| Formula | Symmetry | Functional | Remark | Formation energy from the elements [eV atom⁻¹] |
|---|---|---|---|---|
| In2CuGeO5 | P3m1 | BEEF-vdW | doubtful: it includes the strain energy of another functional's geometry | -0.99 |